Computed values

| formula | space group | case | theory | remark | formation energy per atom [eV per atom] |
|---|---|---|---|---|---|
| IrLaSi3 | I4mm, #107 | - | PET-MAD-S 1.6 (machine-learned potential) | - | -0.90 |
| BiSb3Te6 | Pm, #6 | - | PET-MAD-S 1.6+D3(BJ) (machine-learned potential) | - | -0.19 |
| CPbSSi | R3m, #160 | 2D sheet, 1 ML | PBE+D3(BJ) | - | 0.43 |
| InGaAlN3 | P3m1 | - | DFT (LDA) | doubtful: it includes the strain energy of another functional's geometry | -0.98 |
| Al9Rh2 | P2_1/c, #14 | - | DFT (LDA) | doubtful: it includes the strain energy of another functional's geometry | -0.51 |
| cubic Na3SbSe4 | I-43m, #217 | - | PET-OMat-S (machine-learned potential) | - | -0.73 |
| Co4Fe3Ni5 | Pm, #6 | - | LAK | doubtful: it includes the strain energy of another functional's geometry | -0.03 |
| VCoSi | F-43m | - | DFT (LDA) | - | -0.59 |
| Ge3SiSn2 | Cm, #8 | - | SevenNet-l3i5 (machine-learned potential) | - | 0.05 |
| SnGeO4 | P21/c | - | RPBE | doubtful: it includes the strain energy of another functional's geometry | -1.15 |
| AlGeSr | P-6m2, #187 | - | r²SCAN+SOC | - | -0.56 |
| CoFe2Ni2 | I4mm, #107 | - | DFT-PBEsol | - | -0.02 |
| ordered Pb2Mo0.5W0.5O5 | Cm, #8 | - | DFT-PBEsol | doubtful: it includes the strain energy of another functional's geometry | -1.68 |
| ordered In0.6Ga0.4As | Imm2, #44 | - | PET-OMAD-S+D3(BJ) (machine-learned potential) | - | -0.17 |
| ordered MoS1.5Se0.5 | Pm, #6 | 2D sheet, 1 ML | r²SCAN+D3(BJ) | - | -0.90 |
| PbSb2O6-type O6Sb2Sr | P-31m, #162 | - | DFT-PBEsol | - | -1.95 |